Computed values

Compound & Symmetry & System & measured & Method & Remark & Result \\
\hline
IrO₄Ti & Pmmm & neutral iridium monovacancy (VIr) (site 2 of 2), 24-atom cell & - & PBE & - & DOS near EF (about ±0.4 eV) 0.437 states/eV per atom \\
AsGaInN (11-20) & R3m & 5.6 Å film & - & PBE & - & surface energy σ 0.15 J/m^2 \\
ordered Ga₀.₄Al₀.₆As & Cm & - & - & r2SCAN & - & unit-cell parameter a 6.950 Å; b lattice parameter 4.012 Å; cell length c 16.53 Å; crystallographic density Dx 4.329 g/cm³; mean nearest-neighbor separation 2.455 Å; β (conventional cell) 98.06 degrees \\
HfSnS2Se2 & P3m1 & F substituting for S (next to 3 Hf), 1 in 8 & - & PBEsol & doubtful & total magnetic moment per cell 0.215 μ_B; maximum atom-resolved spin moment 0.058 μ_B \\
CoPd & P-6m2 & (11-20) surface, 5.3 Å film & - & PBEsol & - & net magnetization 1.16 μB/atom \\
rhombohedral elemental antimony (11-20) & R-3m & 15.1 Å film & - & PBEsol & - & surface energy σ 0.46 J/m^2 \\
In2NP & P3m1 & - & - & PBE+D3(BJ) & doubtful: it includes the strain energy of another functional's geometry & formation enthalpy 0.10 eV per atom \\
Al₃FeNi₃Zn (110) & P4mm & 6.2 Å film & - & PBE & - & surface energy σ 1.66 J/m^2 \\
HfSi₂Ta (11-20) & R-3m & 5.5 Å film & - & PBEsol & - & DOS near EF (about ±0.2 eV) 0.688 states/eV per atom \\
HfPtSi (010) & Pnma & 7.7 Å film & - & LDA & - & WF 4.81 eV \\
cubic indium mononitride (110) & - & 8.9 Å film & InN (P63mc): electron affinity = 5.8 eV (approximate value) & PBE+D4 & - & electron affinity χ 4.77 eV \\
cubic Laves phase Pt₂Sr & - & neutral strontium monovacancy (VSr), 24-atom cell & - & optB88-vdW & - & DOS near EF (about ±0.4 eV) 0.491 states/eV per atom \\
C₅Ti₈ & R-3m & neutral titanium monovacancy (VTi) (3-fold site), 26-atom cell, Ti-rich & - & MACE-MPA-0 (machine-learned potential) & - & ΔEf 3.86 eV \\
elemental ruthenium (Ru) & - & slab cut parallel to the (0001) plane, about 11 Å thick, with Pt for the outermost Ru & - & PBE & - & DOS near EF (about ±0.2 eV) 0.860 states/eV per atom \\
Cl₂N₂TiZr & Pmm2 & 2D form, 3 layers & - & PBE+D3(BJ) & doubtful: the gap is so narrow that the bands may be crossed or inverted & calculated smallest valence-to-conduction band gap at the same k-point 0.050 eV \\
ordered PbSe₀.₇₅S₀.₂₅ & Pm-3m & - & - & PBE & doubtful: the cell and its end members may not have kept one structure & mixing energy relative to PbS and PbSe in the Fm-3m structure 9.107 meV atom⁻¹ \\